{"formula": "Ge3AsP2", "sg": "C2/m", "xc": "r2SCAN+rVV10", "C11 [GPa]": 42.3, "C12 [GPa]": 30.5, "C13 [GPa]": 17.3, "C22 [GPa]": 152, "C23 [GPa]": 13.1, "C33 [GPa]": 98.8}
{"formula": "C15H17NO2S", "sg": "P-1", "xc": "r2SCAN+rVV10", "absolute value of eQV_zz/h at the sulfur nucleus [MHz]": 6.24, "highest S NQR frequency [MHz]": 3.18}
{"formula": "Pt3AuAs8", "sg": "R-3", "xc": "DFT-r2SCAN", "orbital-resolved DOS at EF for Pt 5d (eV⁻¹ per Pt atom)": 0.28, "orbital-resolved DOS at EF for Au 5d (eV⁻¹ per Au atom)": 0.31, "orbital-resolved DOS at EF for As 4s (eV⁻¹ per As atom)": 0.078, "orbital-resolved DOS at EF for As 4p (eV⁻¹ per As atom)": 0.26}
{"formula": "NpHCl5", "sg": "C2/c", "xc": "r2SCAN+rVV10", "CBM effective mass [mₑ]": 11.00}
{"formula": "Fr2NaMnH6", "sg": "P-3m1", "xc": "DFT-r2SCAN", "electric field gradient (EFG) Vzz at manganese nuclei [×10²¹ V/m²]": -11.6, "asymmetry parameter of the electric field gradient at Mn": 0.00, "absolute value of eQV_zz/h at the manganese nucleus [MHz]": 92.9, "highest Mn NQR frequency [MHz]": 27.9, "electric field gradient (EFG) Vzz at hydrogen nuclei [×10²¹ V/m²]": 0.71, "asymmetry parameter of the electric field gradient at H": 0.01}
{"formula": "Ba2Ru7O18", "sg": "P-1", "xc": "DFT-r2SCAN", "hole mass mh at 10° off the b-axis [mₑ]": 7.4, "hole effective mass at 11° from the a* axis [mₑ]": 13, "hole mass 10° off the ab-plane normal [mₑ]": 22}
{"formula": "CrSbSe3", "sg": "P21/m", "xc": "r2SCAN+rVV10", "bulk modulus [GPa]": 36}
{"formula": "MnBi2Na3Se6", "sg": "P-1", "xc": "r2SCAN+rVV10", "absolute value of eQV_zz/h at the manganese nucleus [MHz]": 11.4, "highest Mn NQR frequency [MHz]": 3.42}
{"formula": "SnNi5B", "sg": "P4/mmm", "xc": "DFT-r2SCAN", "imaginary dielectric function ε2 (interband only) at 0.5 eV": 54, "imaginary dielectric function ε2 (interband only) at 0.75 eV": 58, "imaginary dielectric function ε2 (interband only) at 1 eV": 46, "imaginary dielectric function ε2 (interband only) at 1.25 eV": 37, "imaginary dielectric function ε2 (interband only) at 1.5 eV": 29, "imaginary dielectric function ε2 (interband only) at 2 eV": 26}
{"formula": "RuMnV4", "sg": "P4/mmm", "xc": "DFT-r2SCAN", "V 3d electron count per atom (filled states)": 3.9, "normalized first moment of the occupied V 3d projected density of states about EF [eV]": -1.93, "Mn 3d electron count per atom (filled states)": 5.8, "normalized first moment of the occupied Mn 3d projected density of states about EF [eV]": -2.37, "Ru 4d electron count per atom (filled states)": 7.3, "normalized first moment of the occupied Ru 4d projected density of states about EF [eV]": -3.40}
{"formula": "PtIrVNb", "sg": "Pmmm", "xc": "DFT-r2SCAN", "mean imaginary part of the interband dielectric function from 800 to 2500 nm": 38}
{"formula": "Sn2Ir2Ba", "sg": "I4/mmm", "xc": "DFT-r2SCAN", "imaginary dielectric function ε2 (interband only) at 0.5 eV": 49, "imaginary dielectric function ε2 (interband only) at 0.75 eV": 24, "imaginary dielectric function ε2 (interband only) at 1 eV": 20, "imaginary dielectric function ε2 (interband only) at 1.25 eV": 16, "imaginary dielectric function ε2 (interband only) at 1.5 eV": 12, "imaginary dielectric function ε2 (interband only) at 2 eV": 16}
{"formula": "Ta2MgRa3O9", "sg": "P-3m1", "xc": "r2SCAN shifted to the HSE06 gap", "direct absorption edge (α = 1 μm⁻¹) [eV]": 5.13, "computed excess of the optical onset over the energy gap [eV]": 0.18, "direct absorption edge (α = 10 μm⁻¹) [eV]": 5.42, "direct absorption coefficient at 589 nm [per μm]": 0.00, "η_max of an ideal 0.5 μm thick solar cell (direct transitions only) [%]": 0.0}
{"formula": "Cu2Ca2Ge", "sg": "C2/c", "xc": "DFT-r2SCAN", "average Bader volume per Ca atom [Å^3]": 14.3, "average Bader volume per Cu atom [Å^3]": 20.8, "average Bader volume per Ge atom [Å^3]": 29.1}
{"formula": "In2Ba2As2P", "sg": "C2/m", "xc": "r2SCAN+rVV10", "mean imaginary part of the interband dielectric function from 800 to 2500 nm": 5.5}
{"formula": "copper(II) tantalate", "sg": "P-1", "xc": "r2SCAN shifted to the HSE06 gap", "direct absorption edge (α = 1 μm⁻¹) [eV]": 4.16, "computed excess of the optical onset over the energy gap [eV]": 0.22, "direct absorption edge (α = 10 μm⁻¹) [eV]": 4.21, "direct absorption coefficient at 589 nm [per μm]": 0.00, "η_max of an ideal 0.5 μm thick solar cell (direct transitions only) [%]": 0.0}